According to r2SCAN, monoclinic Sc$_{6}$S$_{5}$ (space group C2/m, #12) has a stiffness matrix element C$_{46}$ of 19.1 GPa.